DFT results

MeSO3H adsorbed on amorphous Si3N4 with 4.3 NH2 and 4.3 NH per nm² (non-dissociative adsorption, θ = 0.86 nm⁻²) was studied in ωB97M-V//r2SCAN+rVV10 (remark: not checked against measurements; one small patch, and a learned potential made the glass; the surface is metastable, as it has a lower form; at best metastable, as a reacted form is lower in r2SCAN+rVV10), where its adsorption energy (negative if bound) equals -0.72 eV.

Within r2SCAN+rVV10, an antiparallel-stacked PtS2 bilayer in the AbC AcB configuration (under +4% biaxial strain, stacking listed bottom to top, anions in uppercase) (remark: not checked against measurements) is found to have an interlayer spacing between the facing atomic planes of 2.804 Å, an electrostatic potential step (vacuum above minus below) of 99.0 mV, an interlayer shear mode of rigid layers of 20.2 cm-1, an interlayer breathing mode of rigid layers of 31.7 cm-1, a mean electrostatic potential at the upper layer's atoms minus the lower's of 92.4 mV and an electron transfer from the lower layer to the upper of -3.77 ×10¹² cm⁻².

The etch step *GaCl2 + *N + HF(g) + HF(g) → *GaCl2-F + *N-H + HF(g) (HF splitting its H-F bond over GaCl2 and N, with a second HF as the proton's relay) on GaN(0001), with three Cl for every four top Ga atoms (1.05 nm² cell) was studied in ωB97M-V//r2SCAN+rVV10 (remark: not checked against measurements; a higher saddle may lie on the way; other bonds change too; the polar slab has an unscreened field; the saddle covers only a later part of the step), where its activation barrier (from the adsorbed state) equals 1.89 eV, its transition-state energy (relative to the separated reactants) equals 0.92 eV and its overall barrier (largest rise from any state to a later one, desorption included) equals 1.89 eV.

Within optB88-vdW//rev-vdW-DF2, the reaction Rh(cod)(Cp)* + O* → Rh(cyclo[CCHCHCHCH])(cod)* + OH* on Rh(111) precovered with 5.1 O per nm² (1.57 nm² cell, cod: 1,5-cyclooctadiene) (remark: the same calculation in rev-vdW-DF2 missed its lab check on clean surfaces' barriers; the barrier may be too high, as the path starts above the reactants' lowest state; a lower path, on which other bonds change too, may exist; the clean surface's cell may differ in width) is found to have an energy of the transition state less that on the clean surface, both relative to the gas of 0.53 eV.